DFT results

Within PBEsol, MoVSe₂Te₂ [P3m1, #156] is found to have a density of states within about 0.4 eV of the Fermi energy of 0.291 states/eV per atom, a DOS spin polarization near EF of -25.94 % and a largest on-site spin moment of 1.133 μ_B.

A substitutional bromine impurity at the oxygen site (Br_O) (4-fold site) in Ti₄O₅ [I4/m, #87] (1 in 20) was studied in LDA, where its density of states within about 0.4 eV of the Fermi energy equals 0.438 states/eV per atom.

Within HSE06, a neutral tin monovacancy (v_Sn) in ordered V₃Sn₀.₅Ge₀.₅ [Pm3̄, #200] (32-atom cell) is found to have a density of states within about 0.4 eV of the Fermi energy of 0.872 states/eV per atom.

A substitutional lead impurity at the aluminum site (Pb_Al) in Ta₆AlGe [Pm3̄, #200] (1 in 4) was studied in r2SCAN, where its density of states within about 0.4 eV of the Fermi energy equals 0.946 states/eV per atom.

Within r2SCAN, Br substituting for Se (site 4 of 4) in TaW3Se8 [Imm2] (1 in 16) is found to have a density of states within about 0.4 eV of the Fermi energy of 0.184 states/eV per atom.

A substitutional sulfur impurity at the nitrogen site (S_N) in Ti₃FeN [Cmcm, #63] (1 in 6) was studied in HSE06, where its density of states within about 0.4 eV of the Fermi energy equals 0.367 states/eV per atom.

A neutral arsenic-on-copper antisite defect (As_Cu) (12-fold site) in CaCu₆As₂ [P4/mmm, #123] (36-atom cell) was studied in optPBE-vdW, where its density of states within about 0.4 eV of the Fermi energy equals 0.303 states/eV per atom.

CdPt₂Ga [Fmmm, #69] was studied in LDA, where its density of states within about 0.4 eV of the Fermi energy equals 0.317 states/eV per atom.

A neutral niobium monovacancy (V_Nb) (site 1 of 2) in Nb₂TiSiC₄ [P3m1, #156] (32-atom cell) was studied in revTPSS, where its density of states within about 0.4 eV of the Fermi energy equals 0.336 states/eV per atom.

HfTiGe [P6̄2m, #189] was studied in SG4, where its density of states within about 0.4 eV of the Fermi energy equals 0.630 states/eV per atom.

Within rev-vdW-DF2, a substitutional lead impurity at the aluminum site (Pb_Al) (11-fold site) in δ-Al₃Ni₂ (1 in 18) is found to have a density of states within about 0.4 eV of the Fermi energy of 0.275 states/eV per atom.

A neutral In vacancy (next to 10 Ca and 2 In) in Ca7In3O2 [Cmmm] (24-atom cell) was studied in PBEsol (remark: doubtful: it relaxed to a cell whose proportions differ from the given one's by over 8%), where its density of states within about 0.4 eV of the Fermi energy equals 0.440 states/eV per atom.